Computed values

| compound | system | method | remark | s-orbital spin population in the atom's PAW sphere [electrons] | np↑ − np↓ within the atomic PAW sphere [electrons] | l = 2 spin population in the atom's PAW augmentation sphere [electrons] |
|---|---|---|---|---|---|---|
| amorphous InGaZnO4 | In atom (neighbours O at 2.09, 2.12, 2.19, 2.20 and 2.20 Å; nearest metal Ga at 2.92 Å; 6.23 Å from the defect) at an O vacancy holding one H (charge 0; as H on metal; the missing O was bonded to 1 In, 1 Ga and 1 Zn; nearest metals Ga at 1.8 Å, Zn at 2.1 Å, In at 2.5 Å, Zn at 2.7 Å and Zn at 3.2 Å) | LAK on r2SCAN geometries | a learned potential made the glass; it may ionize in a larger cell; this form is never the stable one in HSE06 | 0.003 | -0.001 | 0.000 |